{"compound": "amorphous SiO2 with 4.1 Si-CH3 per nm²", "system": "N atom (in a molecule with no bond to the surface; bonded to 2 C and Hf; one of 4 alike) of intact adsorbed Hf(NEtMe)4, coverage 0.69 per nm²", "method": "r2SCAN ΔSCF on r2SCAN+rVV10 geometries", "remark": "not checked against measurements; one small patch, and a learned potential made the glass", "ΔBE(N 1s) relative to N bonded to 2 C and 1 Hf in Hf(NEtMe)4(g) [eV]": -0.62, "initial-state contribution to the N 1s core-level shift relative to N bonded to 2 C and Hf in gas-phase Hf(NEtMe)4 [eV]": -0.12, "screening contribution to the N 1s binding energy shift with respect to N bound to 2 C and Hf in gaseous TEMAH [eV]": -0.50}